(110) Nb₂Ru₃In surface [P4/mmm], 4.5 Å film; vdW-DF-cx; DOS within ~0.2 eV of EF 0.859 states/eV per atom
Pd₃Au₄ [Immm], neutral palladium monovacancy (VPd) (next to 9 Au and 3 Pd), 35-atom cell, Au-rich; SevenNet-l3i5 (machine-learned potential); E_f 0.68 eV
MgAl2GeN4 [Pm], O substituting for N (next to 1 Al, 1 Ge and 2 Mg), 1 in 16; r2SCAN+D3(BJ)-ATM; substitution energy -1.13 eV
ScInMn₂O₆ [R3], germanium dopant on an indium site (GeIn), 1 in 4; r2SCAN+rVV10; cell spin magnetic moment 33 μ_B; largest local magnetic moment (spin contribution) 4.154 μ_B
AuInCr4S8 [F-43m], neutral S vacancy (next to 3 Cr and 1 In), 28-atom cell, from the pure elements; DFT-PBEsol; E_f 2.38 eV
(001) RbO₃ surface [P2₁/c], 11.2 Å film; EV93; calculated Eg 0.68 eV
In4Al3P7 [R3m], neutral In vacancy (site 4 of 4), 42-atom cell, from the pure elements; SevenNet-l3i5 (machine-learned potential); E_f 3.15 eV
(11-20) Ag₆InAl surface [R-3], 11.5 Å film; DFT (LDA) (remark: doubtful: it includes the strain energy of another functional's geometry); surface energy 1.04 J m-2